Calculated properties

When InTlSe2 (R3m) is calculated with r2SCAN meta-GGA, the electronic DOS in a window of about ±0.2 eV centered on the Fermi energy is 0.098 states/eV per atom. We ran r2SCAN meta-GGA on MgZnO2 (P4/mmm) (+1% uniaxial strain along [110]) and found that its unit-cell parameter a is 3.011 angstrom, its length of lattice vector c is 4.222 angstrom, its ρ is 5.279 g cm⁻³, its average nearest-neighbor distance ⟨dNN⟩ is 2.111 angstrom, its shortest O nearest-neighbour distance is 2.111 angstrom and its d_max from O to its first coordination shell is 2.143 angstrom. When Zn5Se2Te3 (I-4m2) is calculated with r2SCAN meta-GGA, the CBM effective mass is 0.12 m_0. We ran r2SCAN meta-GGA on rubidium selenide (Fdd2) and found that its direction-averaged optical dielectric constant is 3.331 and its zero-frequency electronic refractive index (directional average) is 1.825. We ran r2SCAN meta-GGA on Sr5MgO6 (C2/m) (ε_biax = +3% in the (100) plane, all other strains zero) and found that its lowest optical phonon frequency at Γ (imaginary shown as negative) is -144.2 1/cm, its direction-averaged optical dielectric constant is 3.527 and its zero-frequency electronic refractive index (directional average) is 1.878. When InGa5N6 (P31m) is calculated with DFT (PBEsol), the static k value is 11. We ran AM05 on SrNb2Au2 (I4/mmm) and found that its average volume per atom is 21 Å3/atom. When CsRb5Au4I2 (C2) is calculated with DD-r2SCANH, the calculated bandgap is 4.4 eV.